First-principles data

Within TASK, an O vacancy with added 2 H near the interface of nitrided SiO2 on the polar faces of 4H-SiC (0.9 Å into the amorphous SiO2 from interface 1, the Si face, (0001), of 4H-SiC against nitrided SiO2) (remark: one site in one model; one charge is only metastable; the same calculation in HSE06 missed its lab check) is found to have a position of the +1/0 charge transition level relative to the valence-band maximum of 4H-SiC of -0.95 eV.